Calculated properties

formula, space group, case, theory, remark, isotropic hf interaction constant a of ⁶⁹Ga [MHz], dipolar hyperfine coupling T(⁶⁹Ga) (A∥ = A_iso + 2T) [MHz]
HZO, "Pc, No. 7", "gallium–hydrogen defect pair (Ga_Hf–H_i), polar orthorhombic phase, Hf and Zr in alternate (001) planes, charge +1, spin 1/2, about C1 symmetry, nucleus: Ga with 5 O at 1.92 to 2.01 Å and 1 H at 2.15 Å, part of the defect, 2.5 Å from the atom with the most spin", r2SCAN on HSE06 geometries, "a lower, rearranged state exists; the isotropic part lacks core polarization; in a test radical the isotropic part was over 25% off the all-electron value", -30.0, 0.86